Simulation summary

crystal	case	theory	QTAIM (Bader) charge of the reacting Sb atom at the transition state [e]	QTAIM (Bader) charge of the reacting C atom at the transition state [e]
clean GaSb (110)	reaction Ga(CH3)3(g) → Ga(CH3)2* + CH3* (dissociative adsorption; Ga(CH3)2 goes to the Sb atom and CH3 to the Ga atom) at two bonded surface atoms (bare Ga and bare Sb), 1.58 nm² supercell	r2SCAN+rVV10	-0.52	-0.50